DFT results

* hexagonal GaN, Mn atom occupying a Ga lattice site next to an O atom occupying a N lattice site (MnGa–ON), charge 0, spin 5/2, about Cs symmetry, nucleus: Ga with 4 N at 1.90 to 1.96 Å, 3.2 Å from the atom with the most spin: PBEsol on HSE06 geometries (remark: the isotropic part lacks core polarization) isotropic ⁶⁹Ga hyperfine coupling a 11.6 MHz, axial ⁶⁹Ga hyperfine coupling b (A∥ = a + 2b) 0.78 MHz
* beta-Ga2O3, F atom occupying an O lattice site next to a Li atom occupying a Ga lattice site (FO–LiGa), charge 0, spin 1/2, on the Ga site with 4 O at a mean 1.84 Å and the O site with 3 Ga at a mean 1.91 Å, about C1 symmetry, nucleus: Ga with 4 O at 1.82 to 1.86 Å, 3.31 Å from the atom with the most spin: DFT-HSE06 (remark: the isotropic part lacks core polarization) isotropic ⁶⁹Ga hyperfine coupling a -14.9 MHz, axial ⁶⁹Ga hyperfine coupling b (A∥ = a + 2b) 0.48 MHz
* zinc-blende GaAs [F-43m], Pt on Ga's site, charge +1, spin 1, about Cs symmetry, nucleus: Ga with 4 As at 2.44 to 2.47 Å, 4.04 Å from the atom with the most spin, mean of 3 alike: r²SCAN on HSE06 geometries (remark: the ground state is unsure; sensitive to the k-mesh; rough, as it's sensitive to the k-mesh; the isotropic part lacks core polarization; in a test radical the isotropic part was over 25% off the all-electron value) isotropic ⁶⁹Ga hyperfine coupling a 41.7 MHz, axial ⁶⁹Ga hyperfine coupling b (A∥ = a + 2b) 3.63 MHz
* zinc-blende GaP [F-43m], Si on Ga's site next to Te on P's site, charge +1, spin 1/2, about C3v symmetry, nucleus: Ga with 4 P at 2.35 to 2.39 Å, 3.93 Å from the atom with the most spin, mean of 6 alike: DFT-HSE06 (remark: this charge is never the stable one; the isotropic part lacks core polarization) isotropic ⁶⁹Ga hyperfine coupling a 51.5 MHz, axial ⁶⁹Ga hyperfine coupling b (A∥ = a + 2b) 4.06 MHz
* rutile GeO2 [No. 136], Al atom occupying a Ge lattice site next to a Ga atom occupying a Ge lattice site (AlGe–GaGe), charge -1, spin 1/2, about Cs symmetry, nucleus: Ga with 6 O at 1.89 to 2.05 Å, part of the defect, 2.05 Å from the atom with the most spin: DD-PBE0 on HSE06 geometries (remark: the isotropic part lacks core polarization) isotropic ⁶⁹Ga hyperfine coupling a -37.5 MHz, axial ⁶⁹Ga hyperfine coupling b (A∥ = a + 2b) -0.62 MHz